compound & case & method & remark & N Bader charge (ground state) [e] & Bader charge of N with the core hole (hole charge included) [e] \\
\hline
a-Si3N4 surface at coverages of 4.3 nm⁻² for NH2 and 4.3 nm⁻² for NH & surface N atom (bonded to 3 H and Si; donating an H bond to F, donating 2 H bonds to N; 0.9 Å below the adsorbate-free surface's top heavy atom) beside reacted MoF6 (split into F5Mo (on N) and F (on Si)), 0.86 nm⁻² coverage & r²SCAN on r²SCAN+rVV10 geometries & one small patch, and a learned potential made the glass; the surface is metastable, as it has a lower form; other products may be lower & -1.53 & -1.49 \\